Calculated properties

Compound	Symmetry	Case	Functional	Remark	Result	experimental value
ZnMg2O3	#164	-2.4% (0001) biaxial strain, out-of-plane dimension fixed	PBEsol	-	energy relative to the unstrained structure 15.60 meV per atom; mean in-plane stress σ∥ (positive = tensile) -11.24 GPa	-
BiHfBaNaO6	#216	uniaxial [110] strain of -0.75%	r²SCAN	-	density 7.547 g/cc; mean nearest-neighbour distance 2.224 Å; shortest center-to-vertex distance in the Hf coordination polyhedron 2.051 Å; longest Hf–neighbour distance in the first coordination sphere 2.059 Å; mean ε_trans 0.201 %	-
GeSb2Te4	-	2D sheet, cell parameters taken from SnSb2Te4	RPBE	-	CBM depth below vacuum 4.12 eV	-
Sn2CaBaO6	#25	-	PBEsol	-	enthalpy of formation -2.26 eV atom⁻¹	-
TiMoCN	Cm	-	PBE	doubtful: it includes the strain energy of another functional's geometry	enthalpy of formation -0.53 eV atom⁻¹	-
LiNa7B4O10	#1	-	HSE06@PBE	-	calculated band gap 5.37 eV	-
Pt4S3Se4Te	#6	-	rev-vdW-DF2	-	shortest center-to-vertex distance in the Te coordination polyhedron 2.594 Å; longest Te–neighbour distance in the first coordination sphere 3.294 Å	-
MnS	#166	-	r²SCAN	-	largest on-site spin moment 4.269 μB	MnS (α, Fm-3m): ordered moment = 5 μB (for Mn, low temperature, neutron diffraction)
Hg2Sr	#191	-	PBEsol+D3(BJ)	doubtful	mean magnitude of the group velocity on the Fermi surface 4.853 10⁵ m/s	-
Sn2SSe	#12	cell parameters taken from Ge2SSe	PW91	doubtful	density of electronic states g(E) within roughly 0.2 eV on either side of the Fermi level 0.035 states/eV per atom	-
Pb2PNbO6	#25	-	MACE-MPA-0 (machine-learned potential)	without LO-TO splitting	highest optical phonon frequency at Γ 1042 cm-1	-
AlBNP	#156	-	PBEsol	-	volume per atom 11.4 Å^3/atom	-
ReMgSr2S6	#225	initial space group I4/mmm	PBE	-	enthalpy of formation -0.96 eV atom⁻¹	-
Sc2Si2O7	P21/m	-	r²SCAN	-	low-frequency dielectric constant 12.7	-
HgCd4Se5	#156	+2.4% (0001) biaxial strain, out-of-plane dimension fixed	PBEsol	-	energy relative to the unstrained structure 10.47 meV per atom; mean in-plane stress σ∥ (positive = tensile) 2.535 GPa	-
WSSe	-	2D sheet	PBE	doubtful	CBM depth below vacuum 3.36 eV	-
Ga2B2N3P	#25	-	rSCAN	-	density of electronic states g(E) within roughly 0.2 eV on either side of the Fermi level 0.192 states/eV per atom	-
Si2GeSn	#156	uniaxial [11-20] strain of +1.6%	LDA	-	density of electronic states g(E) within roughly 0.2 eV on either side of the Fermi level 0.069 states/eV per atom	-
Sn4Au3Pt	#10	-	PBEsol	-	density of electronic states g(E) within roughly 0.2 eV on either side of the Fermi level 0.345 states/eV per atom	-
B2Al2P3As	#38	-	r²SCAN	-	calculated minimum direct energy gap 0.798 eV	-
Al3CuPtRu	#47	-	PBEsol	-	calculated band gap 0.00 eV	-
ZrNbN2	#187	-	r²SCAN	-	density of electronic states g(E) within roughly 0.2 eV on either side of the Fermi level 0.366 states/eV per atom	-
Al2Cr2NbHfC2	#156	-	AM05	doubtful: it includes the strain energy of another functional's geometry	enthalpy of formation -0.36 eV atom⁻¹	-
Ca3ZnO4	Pm-3m	-	rigid-ion Morse (force field)	-	K0 125 GPa	-